First-principles data

According to r²SCAN, orthorhombic Pd₄Sn in Fdd2, orthorhombic has an atomic volume of 16 Å³/atom.
According to B1WC, rhombohedral Rb₂O (dirubidium oxide) in R3̄m, rhombohedral has a computed largest eigenvalue gap in the neighborhood of the Fermi level of 1.459 eV and a computed gap between the highest occupied and lowest unoccupied levels of 1.459 eV.
According to MACE-MPA-0 (machine-learned potential), a neutral Ag vacancy defect in tetragonal AgCa₃Pd₂ in P4/mmm, tetragonal (24-atom supercell, referenced to the pure elements) has a formation energy of 0.7 eV.
According to r²SCAN, substitutional Pb on the Si site in CsCl-type iron monosilicide (substitution level 1/16) has a lattice constant a of 2.766 Å, a doped-site bond distance d_avg, averaged over the 8 nearest neighbours of 2.499 Å and an atomic volume change ΔΩ/Ω0 of 4.279 %.
At the r²SCAN level, a neutral In vacancy (next to 1 Ag, 12 Cu and 3 In) in AgCu8In3 in Cm (36-atom cell) shows an average DOS within approximately ±0.4 eV of the Fermi level of 0.345 states/eV per atom.
According to N12, substitutional C on the O site in cubic inverse perovskite Ca₃GeO (25% C substitution) (remark: doubtful: the moment doesn't fit the electron count, so bands are partly filled on this k-mesh) has a net spin magnetisation per cell of 0.889 μB and a largest local spin magnetic moment μ_spin of 0.321 μB.
According to GGA-PBEsol, the (001) surface plane of tetragonal IrPt in I4₁/amd, tetragonal (3.9 Å thick) has a surface energy γ of 2.7 J/m^2.
At the DD-r²SCANH level, a neutral O vacancy defect (site 4 of 5) in Engel's salt (KMgH₉C₂O₁₀) (46-atom host supercell) shows a computed largest eigenvalue gap in the neighborhood of the Fermi level of 8.010 eV and a computed gap between the highest occupied and lowest unoccupied levels of 8.010 eV.
At the GGA-PBEsol level, substitutional Hf on the Zr site in tetragonal HgZr in P4/mmm, tetragonal (substitution level 1/16) shows a substitution energy E_sub of 0.3 eV.
According to r²SCAN, Al substituting for As in Pd7ZnAs2Te2 in I4/mmm (1 in 4) has a lattice constant a of 3.933 Å, a lattice parameter c of 29.17 Å, a doped-site bond distance d_avg, averaged over the 5 nearest neighbours of 2.473 Å and an atomic volume change ΔΩ/Ω0 of -0.269 %.
According to HSE, hexagonal NiP₂W in P6₃/mmc, hexagonal (remark: doubtful: it includes the strain energy of another functional's geometry) has an E_form of -0.5 eV atom⁻¹.
According to GGA-PBEsol, orthorhombic Al₃Cu₃NbNi₃Ti₂ in Imm2, orthorhombic has a computed VBM–CBM gap of 0.0 eV.
According to rVV10, D0c AlPt₃ has an average DOS within approximately ±0.4 eV of the Fermi level of 0.519 states/eV per atom.
At the optB86b-vdW level, a neutral Pd-on-Si antisite in Pd4Ni2Ge2Si in Amm2 (36-atom cell, from the pure elements) (remark: doubtful: it includes the strain energy of another functional's geometry) shows a formation energy of 3.9 eV.
According to r²SCAN, a neutral Zn-on-Mg antisite defect (next to 8 Mg and 4 Zn) in monoclinic In₂Mg₅Zn in C2/m, monoclinic (32-atom host supercell) has an average DOS within approximately ±0.4 eV of the Fermi level of 0.356 states/eV per atom.
According to SevenNet-0 (machine-learned potential), a neutral Kr interstitial in trigonal O₆PbRu₂ in P3̄1m, trigonal (27-atom supercell, referenced to the pure elements) has a formation energy of 4.9 eV.